MACE-MPA-0 (machine-learned potential) gives the (010) surface plane of NiVGe (P2_1/m, No. 11) (film thickness 4.0 Å) an E_surf of 1.80 J m⁻².
DFT-r2SCAN predicts that the (11-20) surface plane of TiPo (P6_3/mmc, No. 194) (film thickness 7.4 Å) has an E_surf of 0.50 J m⁻².
DFT-HSE06 gives the (101) surface plane of Al3CoRu2 (P4/mmm, No. 123) (film thickness 5.6 Å) (remark: doubtful: it includes the strain energy of another functional's geometry) an E_surf of 2.88 J m⁻².
DFT-PBEsol predicts that the (100) surface plane of MgLiFrTe2 (I-4m2, No. 119) (film thickness 13.9 Å) has an E_surf of 0.44 J m⁻².
DFT-PBEsol predicts that the (100) surface plane of MoNb4Ta4 (I4/mmm, No. 139) (film thickness 9.8 Å) has an E_surf of 2.80 J m⁻².
DFT-HSE06 predicts that the (10-10) surface plane of AlZn2AgLa4 (R-3m, No. 166) (film thickness 7.6 Å) (remark: doubtful: it includes the strain energy of another functional's geometry) has an E_surf of 0.96 J m⁻².
SevenNet-0 (machine-learned potential) predicts that the (100) surface plane of Al2Cu2Ca (I4/mmm, No. 139) (film thickness 8.3 Å) has an E_surf of 0.91 J m⁻².
DFT-PBEsol predicts that the (11-20) surface plane of Ni2TiLaGe2 (P-3m1, No. 164) (film thickness 8.2 Å) has an E_surf of 1.79 J m⁻².
BEEF-vdW gives the (100) surface plane of ScGe2 (Cmcm, No. 63) (film thickness 3.9 Å) (remark: doubtful: it includes the strain energy of another functional's geometry) an E_surf of 1.29 J m⁻².
LDA+U predicts that the (110) surface plane of CdZn2O3 (Cmc2_1, No. 36) (film thickness 10.1 Å) (remark: doubtful: it includes the strain energy of another functional's geometry) has an E_surf of 1.13 J m⁻².
DFT-PBEsol predicts that the (100) surface plane of ZnAgMn (P4/nmm, No. 129) (film thickness 6.9 Å) (remark: doubtful) has an E_surf of 1.75 J m⁻².
DFT-r2SCAN gives the (11-20) surface of MgCd3S3Se (P3m1) (10.4 Å film) an E_surf of 0.43 J m⁻².
SevenNet-l3i5 (machine-learned potential) gives the (11-20) surface of Ba2Ga3Si (P-6m2) (4.3 Å film) an E_surf of 0.51 J m⁻².
DFT-r2SCAN predicts that the (11-20) surface plane of Nb2Zr2CN3 (R3m, No. 160) (film thickness 4.8 Å) has an E_surf of 2.81 J m⁻².
r2SCAN+D3(BJ)-ATM+SOC predicts that the (0001) surface plane of D024 Pt3Ti (P6_3/mmc, No. 194) (film thickness 6.7 Å) has an E_surf of 2.24 J m⁻².
DFT-PBEsol predicts that the (11-20) surface plane of Sc2CS (P6_3/mmc, No. 194) (film thickness 6.8 Å) has an E_surf of 1.75 J m⁻².
MACE-MPA-0 (machine-learned potential) predicts that the (010) surface plane of Al2InSc2N5 (Imm2, No. 44) (film thickness 8.8 Å) has an E_surf of 0.88 J m⁻².
PET-MAD-S 1.6 (machine-learned potential) predicts that the (100) surface plane of Ti2Sc2Ge2N (I4/mmm, No. 139) (film thickness 8.0 Å) has an E_surf of 1.76 J m⁻².
r2SCAN+D3(BJ)+SOC gives the (010) surface plane of CuScBaSe3 (P2_1/m, No. 11) (film thickness 6.0 Å) (remark: doubtful: it includes the strain energy of another functional's geometry) an E_surf of 0.86 J m⁻².
SG4 predicts that the (0001) surface plane of CuAg3 (P6_3/mmc, No. 194) (film thickness 9.1 Å) has an E_surf of 1.08 J m⁻².
SG4 predicts that the (11-20) surface plane of In2Ti2N (R-3m, No. 166) (film thickness 10.9 Å) (remark: doubtful: it includes the strain energy of another functional's geometry) has an E_surf of 1.48 J m⁻².
DFT-PBEsol predicts that the (010) surface plane of BiPd2 (Cmc2_1, No. 36) (film thickness 18.2 Å) has an E_surf of 0.98 J m⁻².
DFT-r2SCAN gives the (010) surface plane of Mg2CaS3 (Immm, No. 71) (film thickness 5.4 Å) an E_surf of 0.41 J m⁻².
vdW-DF gives the (010) surface of BaCaCdPAs (Cmc21) (8.6 Å film) (remark: doubtful: it includes the strain energy of another functional's geometry) an E_surf of 0.81 J m⁻².